Computed values

SrZrO$_{3}$ (strontium zirconium trioxide) (R$\bar{3}$c, no. 167) by GGA-PBEsol → computed E$_{gap}$ 3.67 eV
HgSSeZn (P3m1, no. 156), -4.5% (10$\bar{1}$0) biaxial strain by M11 → computed E$_{gap}$ 5.53 eV
CaO$_{6}$PPd (P312, no. 149), -3.6% (0001) biaxial strain by r2SCAN+rVV10 → computed E$_{gap}$ 0.00 eV
FeTi2Si2 (C2/m), -3% biaxial strain in the (001) plane by HSE → computed E$_{gap}$ 0.00 eV
RhSnTe (P2$_{1}$/c, no. 14), +3% (010) biaxial strain by HSE → computed E$_{gap}$ 0.61 eV
F$_{6}$GaH$_{6}$InN$_{2}$ (Cm, no. 8), +2% (001) biaxial strain by GGA-PBEsol → computed E$_{gap}$ 4.73 eV
MgTe (magnesium telluride) (P4$_{2}$/mnm, no. 136), uniaxial strain ε = +1% along [100] by r2SCAN+SOC → computed E$_{gap}$ 2.88 eV [lab value: unstrained MgTe (phase not stated): band gap = 3.49 eV]
Ni$_{5}$RhTaW (Amm2, no. 38) by r²SCAN → computed E$_{gap}$ 0.00 eV
Cs$_{2}$I$_{5}$Sc (P4/mmm, no. 123), uniaxial strain ε = -1.5% along [001] by DSH → computed E$_{gap}$ 4.63 eV
MgMn$_{2}$NbO$_{6}$ (P1, no. 1) by GGA-PBEsol → computed E$_{gap}$ 0.40 eV
CsIn$_{5}$S$_{8}$ (C2/m, no. 12) by r²SCAN → computed E$_{gap}$ 1.90 eV
IrZr$_{2}$ (I4/mcm, no. 140) by PBEsol+SOC → computed E$_{gap}$ 0.00 eV [lab value: band gap = 0 eV (a metal, no gap)]
O$_{6}$SnSr$_{2}$Zr (P4/mmm, no. 123) by HSE → computed E$_{gap}$ 4.36 eV
SiSe2 (I4/mcm) by HSEsol → computed E$_{gap}$ 2.83 eV [lab value: SiSe2 (phase not stated): band gap = 2.4 eV]
CdHgSe$_{4}$Sn$_{2}$ (P2/m, no. 10) by N12 → computed E$_{gap}$ 0.00 eV
C$_{2}$P$_{13}$ (R$\bar{3}$m, no. 166) by SCAN+rVV10 → computed E$_{gap}$ 0.00 eV
Ag$_{3}$F$_{7}$Ge (R3m, no. 160), uniaxial strain ε = +3% along [11$\bar{2}$0] by evGW@r2SCAN → computed E$_{gap}$ 4.25 eV
GeRh$_{2}$SiSr (Cm, no. 8) by HSE → computed E$_{gap}$ 0.00 eV
tetragonal CHN, pressure: 0.5 GPa by HISS → computed E$_{gap}$ 8.95 eV
SnPb3 (Pmmn), on the lattice of GePb3 by HSE → computed E$_{gap}$ 0.00 eV
CsF$_{6}$Rb$_{2}$Y (Fm$\bar{3}$m, no. 225) by HSE → computed E$_{gap}$ 7.25 eV
As$_{5}$B$_{3}$In$_{4}$N$_{2}$ (R3m, no. 160) by WC → computed E$_{gap}$ 0.00 eV
S$_{7}$SeVZr$_{3}$ (P3m1, no. 156) by rVV10 → computed E$_{gap}$ 0.00 eV
Al$_{3}$As$_{6}$BGa$_{2}$ (Cm, no. 8) by M08-SO → computed E$_{gap}$ 3.31 eV